{"compound": "H at an O vacancy site in amorphous In Ge oxide with In and Ge in the atomic ratio 5:1", "method": "HSE06 (relaxed in HSE06)", "remark": "a learned potential made the glass; not checked against measurements; leaves out levels buried in the valence band; some of its traps are shallow in r2SCAN, and may ionise in a larger cell", "σ_sites of the occupied KS defect level, charge -1 [eV]": 0.32}